First-principles data

Formula  Symmetry  Case  Theory  Remark  Result
bare Ru(0001)  -  reaction [C4H9S]* + AlCl3 → Cl* + [C4H9S]AlCl2* at a full inhibitor layer of butanethiol (bound by BuSH → C4H9S* + ½ H2; 5.7 per nm²), less one molecule per cell,, 1.57 nm² cell  optB88-vdW//r2SCAN+rVV10  not checked against measurements; the separated products may be too high  overall reaction energy, separated reactants to separated products 0.88 eV
C  Fd-3m  vacancy of C, charge +1, spin 1/2, about C2v symmetry, nucleus: C with 3 C at 1.48 to 1.50 Å, with the most spin, mean of 2 alike  HSE06  -  carbon-13 contact hyperfine coupling 170 MHz; axial component b of the carbon-13 hyperfine tensor (A∥ = a + 2b) 53.4 MHz; spin density integrated over the atom's Voronoi cell 0.505 electrons; PAW-sphere s spin population of the atom 0.033 electrons; PAW-sphere p spin population of the atom 0.294 electrons
the reaction Al(CH3CH(CH2)CH3)(CH2CHCH2)* → Al(CH2CHCH2)* + CH3CH(CH2)CH3* on Al/Co-terminated CoAl(110)  -  -  optB88-vdW//rev-vdW-DF2  this method puts whole depositions too far uphill  ΔE of reaction with adsorbates at infinite separation 0.34 eV
bare (0001) surface of α-Al2O3  -  C atom (bonded to 3 H and C; one of 2 alike) of intact adsorbed iPrOH, areal coverage of 0.73 per square nanometer  r2SCAN ΔSCF on r2SCAN+rVV10 geometries  -  C 1s core ionization energy (relative to the vacuum level of the surface with no adsorbate, calibrated using one experimental peak) 290.43 eV
disilicon dinitride oxide  Cmc21  F_O–H_i pair, q = -2  r2SCAN  such values missed their lab check; the frozen core may make Si's shifts 10 to 20% too large  initial-state ΔBE(Si 2p) vs. defect-free crystal (single atom at r = 1.0 Å from defect center) -2.07 eV; initial-state ΔBE(Si 2p) vs. defect-free crystal (single atom at r = 1.9 Å from defect center) -2.22 eV; average change in silicon 2p binding energy from its perfect-crystal value for 2 atoms 3.2 Å from the defect center (initial-state approximation) -1.48 eV; initial-state ΔBE(Si 2p) vs. defect-free crystal (single atom at r = 3.3 Å from defect center) -1.51 eV
XeF2 on clean NiAl(110)  -  coverage 1.08 per nm², reacted: split into Xe (unbound) and 2 × F (on Al), 2 Xe-F bonds opened  r2SCAN+rVV10  -  total Bader charge on the initial adsorbate atoms -1.91 e; change in work function on adsorption (ΔΦ) -0.02 eV
orthorhombic (Pca2_1) Hf0.5Zr0.5O2(001) ferroelectric capacitor with Zr-terminated ZrN(111) electrodes at zero bias  -  8 cation layers, ordered alloy, rock-salt ZrN strained to match the film, abrupt interfaces, single domain, polarization referenced to cubic fluorite  TASK on r2SCAN+rVV10 geometries  not checked against measurements; the electrode is strained by up to 6.7%; a band edge is near the Fermi level in r2SCAN+rVV10, so carriers may spill into the film  out-of-plane electric field in the film (negative when opposite to the polarization) -5.5 MV/cm
OH⁻-mediated Si–O bond scission in the SiO2 model cluster SiF3-OSiH3 in water  -  3 additional explicit H₂O, etchant at 1 mol L⁻¹, associative reaction path  B3LYP-D4/C-PCM  this method missed its lab check  free-energy increase ΔG at 25 °C between the two states identified by ωB97M-V as setting the barrier 66.0 kJ/mol
HNMe2 adsorbed on Si(100)-(2×1), with one F on each dimer atom  -  molecularly adsorbed at 0.85 per nm²  r2SCAN+rVV10  -  shortest bond from adsorbate N to surface Si 2.06 Å; largest change in C–N bond distance upon adsorption 0.034 Å; largest change in C–H bond distance upon adsorption -0.015 Å
substitutional F at the O site in a-InGaZnO with In:Ga:Zn = 3:2:1  -  on the oxygen site formerly bound to gallium at 1.89 Å, zinc at 1.94 Å and indium at 2.18 and 2.49 Å  DD-PBE0  a learned potential made the glass; not checked against measurements; one site in one model  transition level ε(+1/-1) measured down from the CBM -0.97 eV
(0001)-cut slab of B4 (wurtzite, P63mc) GaN with 2 cationic layers and vacuum on both sides  -  2×2 surface unit cell, area 35 Å², 3 F⁻ added to the positively charged face and an equal number of H⁺ to the negatively charged face  r2SCAN+rVV10  the same calculation in HSE06 missed its lab check; sensitive to the arrangement of H; the k-mesh can miss a band edge  ionisation energy from the bulk band edge (polarisation's positive face) 7.33 eV; ionization energy from the bulk VBM at the negative polar surface 4.41 eV
the fcc Ir(111) / 7 atomic planes of bcc W(110) / fcc Ir(111) junction  -  listed from the bottom up, matched at 15:14:15 surface cells, strained by up to 1.8%, each crystal's close-packed rows turned from the last one's by 11° then 11°, the two leads twinned  RPBE  the same calculation in r2SCAN missed its lab check; an idealized interface  W_ad of the W/upper Ir interface 4.71 J/m²
Si36O75H6 model of amorphous SiO2 with a 1:6 OH-to-Si ratio  -  reaction Si-OH + NH3 → Si-NH2 + H2O of one molecule with one Si-OH bond, at one 1.61 Å bond picked as typical, with the attacked Si bonded to 4 O, and the leaving O to 1 H and 1 Si at an angle of 123° to the bond, in the product  r2SCAN+rVV10  the glass is a bond-switching model  Bader atomic charge Q of the attacked silicon centre 3.24 e; atoms-in-molecules (AIM) net charge of the molecule's nitrogen -1.68 e
SiBrCl2 adsorbed on Si-terminated TiSi(210) (axes b < c < a)  -  -  r2SCAN+rVV10//rev-vdW-DF2  the same calculation in rev-vdW-DF2 missed its lab check  E_f (vs. HCl(g), SiH4(g), HBr(g), H2(g)) -4.08 eV
additional Zn adatom on Mo(110) already carrying 14.3 Zn atoms/nm²  -  1.12 nm² of surface per periodic cell  RPBE//rev-vdW-DF2  the same calculation in rev-vdW-DF2 missed its lab check on clean surfaces  surface binding energy of the adsorbate, E_b (negative if bound) -0.29 eV; adsorption energy relative to that on the clean surface (positive = destabilized) 0.82 eV
gas-phase reaction Ag(dmap) → Ag + dmap  -  dmap: 1-dimethylamino-2-propoxo  a collision-limit estimate on r2SCAN-D4//PBE0-D3(BJ)  not checked against measurements  log10 of an upper bound on the high-pressure rate constant in s⁻¹ at 200 °C -3.6; log10 of an upper bound on the high-pressure rate constant in s⁻¹ at 300 °C 0.0; log10 of an upper bound on the high-pressure rate constant in s⁻¹ at 400 °C 2.5
indium zinc oxide (amorphous, 1 In per 1 Zn)  -  In atom (bonded to 6 O; 2.74 Å from the defect) at an O vacancy holding two H (charge +2; as one H on metal and a hydroxyl; the missing O was bonded to 4 In; nearest metals In at 2.0 Å, In at 2.1 Å, In at 2.4 Å, In at 2.6 Å and In at 3.5 Å)  LAK on r2SCAN geometries  such values missed their lab check, which had only other elements; a learned potential made the glass  quadrupole coupling constant C_Q of ¹¹⁵In -247 MHz
alpha-gallium(III) oxide  -  Mo_Ga defect, defects of charge +3 at 1 × 10²⁰ cm⁻³, no scattering by free electrons or holes  PBEsol (partly with r2SCAN force constants) + T-matrix and Boltzmann transport  the same calculation in r2SCAN missed its lab check on dopants that give free carriers; the defect's scattering is probably a little low; the change in the bonds probably reaches beyond the atoms calculated  lattice thermal conductivity perpendicular to the c axis at 300 K 12.2 W/m·K; lattice contribution to the thermal conductivity in the c direction at 300 K 12.8 W/m·K
pristine (-111) facet of m-HfO2  -  surface Hf atom (bonded to 6 O, and to 2 F of the adsorbate; 1.3 Å below the adsorbate-free surface's top heavy atom) beside the adsorbed product of the step MoF6 → MoF5* + F*, areal coverage of 0.76 per square nanometer  r2SCAN on r2SCAN+rVV10 geometries  the product may have lower forms  Bader effective charge of hafnium in the ground state 2.68 e; Bader charge on Hf in the core-hole state, including the charge of the hole 2.84 e
imidazole adsorbed on α-cristobalite SiO2(101) with 4.9 single silanols per nm²  -  molecularly adsorbed at 0.61 per nm²  r2SCAN+rVV10  this method missed its lab check  adsorption energy, negative when adsorption is favourable -1.08 eV
N at the coherently matched interface of an h-BN bilayer with Cu(111)  -  energetically preferred interstitial site, solute coverage of one atom per 0.66 nm², surface unit cells matched 1:1, relative rotation 0°, 0.7% and 0.7% strain on BN  r2SCAN+rVV10  not checked against measurements; an idealized interface, with no sites tried inside the BN  segregation energy with respect to the interstitial solute in bulk Cu (negative if bound) -0.81 eV
a rearranged form of hydroxylated hexagonal La2O3(0001), with OH, after adsorbing 5.0 HCl per nm²  -  1.20 nm² cell  r2SCAN+rVV10  a rebuilt layer, which a real surface needn't reach  back-bond scission count per cell 12
TiSi2  Fddd  randomly placed Ti vacancies, 6.2 per 100 lattice sites, or 19% of the Ti sites  PBEsol  -  typical nearest-neighbour Ti–Ti separation 3.11 Å; typical interatomic distance from titanium to the closest silicon atom 2.52 Å; typical nearest-neighbour Si–Si separation 2.50 Å
oxygen vacancy with incorporated sulfur near the interface between amorphous Al2O3 and the amorphous InGaZnO4 beneath it  -  within non-crystalline InGaZnO4, 2.4 Å from interface no. 1  r2SCAN  one site in one model; a nearby site is lower; a lower state of another sort isn't counted; a lower structure may be missing; includes a wider rearrangement of the stack; not checked against measurements  binding energy of S relative to a free S atom (positive if bound), charge state +2 before and after binding 3.21 eV; sulfur binding energy (positive when bound, relative to the free atom) for E_F at the top of the valence band of amorphous InGaZnO4 3.21 eV; binding energy E_b referenced to an isolated S atom, positive for a bound state, for the Fermi level at the middle of the amorphous InGaZnO4 band gap 3.21 eV
amorphous Ta2O5 with 4.7 OH per nm²  -  bis(ethylcyclopentadienyl)ruthenium adsorbed on a full inhibitor layer of acetylacetone (enol) (bound by Hacac + OH* → C5H7O2* + H2O; 3.1 per nm²), less one molecule per cell,, 1.27 nm² cell  optB88-vdW//r2SCAN+rVV10  not checked against measurements; one patch of a glass that a learned potential made; the slab has a lower form  adsorption energy of the intact molecule, negative when bound -1.37 eV
single gas-phase pair of neutral Mg and Ga atoms  -  pair energy minus the sum of the isolated-atom energies, lowest state found  scalar-relativistic ωB97M-V  not checked against measurements  interatomic potential energy U(r) at r = 1.8 Å 4.121 eV; interatomic potential energy U(r) at r = 2 Å 1.934 eV; interatomic potential energy U(r) at r = 2.2 Å 0.753 eV; interatomic potential energy U(r) at r = 2.4 Å 0.150 eV; interatomic potential energy U(r) at r = 2.6 Å -0.130 eV
CuAl  C2/m  (100) surface, outer planes as cut: Cu/AlCu/Cu/Al at depths of 0.0/1.1/2.2/2.3 Å, axes: 12.1 × 4.1 × 6.9 Å  rev-vdW-DF2  not checked against measurements  specific surface energy (at mid-range chemical potentials) 2.06 J/m²; specific surface energy (Al-poor limit) 2.01 J/m²; specific surface energy (Al-rich limit) 2.12 J/m²
Si dangling bond (backed by two O and one Si) with added O near the interface of SiO2 on Si(110)  -  within non-crystalline SiO2, 1.4 Å from interface no. 1  HISS  one site in one model; shallow levels aren't counted; a lower structure may be missing; the passivant also bonds to other atoms  stable charge state throughout the Si band gap -1 e
bare Cu(111)  -  reaction HfCl4 → HfCl3* + Cl* at a full inhibitor layer of CF3COOH (bound by CF3COOH → C2O2F3* + ½ H2; 6.1 per nm²), 1.48 nm² cell  r2SCAN+rVV10  not checked against measurements; the inhibitors move aside, over an unknown barrier  reaction energy with the products still adsorbed, referenced to the separated reactants -0.31 eV
indium(III) phosphide  -  B_i defect  r2SCAN+rVV10  -  d_min(B–P), q = +3 1.94 Å; d_min(B–P), q = +1 1.73 Å; d_min(B–P), q = 0 1.78 Å
indium gallium oxide (amorphous, 1 In per 1 Ga)  -  metal with a share of the trapped electrons at an O vacancy (charge 0)  r2SCAN  such values missed their lab check; a learned potential made the glass; some sites may ionize in a larger cell; some sites aren't minima in HSE06; some sites include a lasting rearrangement of the glass  ⁷¹Ga QCC magnitude (C_Q), avg. of 14 sites where the metal is Ga 20.1 MHz; ⁷¹Ga QCC magnitude (C_Q), min. of 14 sites where the metal is Ga 12.7 MHz; greatest absolute value of e²qQ/h (C_Q) for ⁷¹Ga among 14 such sites occupied by gallium 38.7 MHz; 1σ width of the distribution of ⁷¹Ga quadrupolar coupling magnitudes C_Q over 14 sites where that atom is gallium 6.5 MHz; size of the quadrupole coupling C_Q of ⁷¹Ga (mean over the 11 sites where it's bonded to 3 O) 21.2 MHz; size of the quadrupole coupling C_Q of ⁷¹Ga (mean over the 3 sites where it's bonded to 4 O) 16.1 MHz
gaseous MgCp(NEt2)  -  -  PBE0-D3(BJ)  -  d_min(Mg-C), central atom to ligand 2.313 Å; r_max(Mg–C), central atom to ligand 2.316 Å; r(Mg-N) between the central atom and the ligand 1.910 Å; q_IAO of the central Mg 1.67 e; q_Bader(Mg), central atom 1.69 e